Calculated properties

Q: What does HSE06 on r²SCAN+rVV10 geometries give for a Pca2_1 Hf0.5Zr0.5O2 (101) slab in vacuum (8 cation layers) (polar axis c, Hf and Zr in alternate planes, at -3% biaxial strain, bare) (remark: not checked against measurements; it may have no barrier to the lower form; only metastable; the k-mesh can miss a band edge)?
A: The bulk-referenced electron affinity (positive polarization face) is 0.44 eV and the Eea relative to the bulk conduction-band edge (negatively polarised face) is 3.11 eV.